Calculated properties

Compound  Case  Method  Remark  Equilibrium defect charge for any Fermi-level position in the band gap of 4H-SiC [e]
substitutional germanium on the silicon site in the vicinity of the polar-face 4H-SiC/SiO₂ interface  SiC side of interface 2 between C-face 4H-SiC(0001̄) and SiO₂, depth 1.4 Å, site with bonds to 4 C  r²SCAN  one site in one model; shallow levels aren't counted  0.00